First-principles data

At the vdW-DF3-opt1 level, W2AlC [P63/mmc] shows a density of states within about 0.2 eV of the Fermi energy of 0.635 states/eV per atom.

At the MGGAC level, monoclinic Co3PdNi4 [C2/m, No. 12] (remark: doubtful: the run may have ended in a false, metastable or unconverged electronic or spin state) shows a density of states within about 0.2 eV of the Fermi energy of 0.782 states/eV per atom, a spin polarization near the Fermi level of -67.73 % and a maximum site-projected spin moment of 2.024 μ_B.